Crystal  Space group  Case  Method  Result
tetragonal RhNi₂Ag₃  P4/mmm  on the lattice of RhNi2Zn3  DFT (PBEsol)  computed electronic band gap 0.00 eV
monoclinic Y₃LuB₄  Cm  +1.6% biaxial strain in the (001) plane  r2SCAN meta-GGA  maximum distance from Y to its first-shell neighbors 2.747 angstrom; εzz (z normal to the (001) plane) -0.987 %
monoclinic SnPbGe₄S₂Te₄  Cm  -1.5% biaxial strain in the (001) plane  r2SCAN meta-GGA  lowest zone-centre optic mode frequency (negative when imaginary) 40.83 cm-1
cubic HfPd₄Au  F4̄3m  -  BLYP  computed electronic band gap 0.00 eV